According to PET-OMAD-S (machine-learned potential), a neutral Ge vacancy in GeSi2C2Sn [P3m1] (24-atom cell, from the pure elements) has a formation energy of 1.11 eV.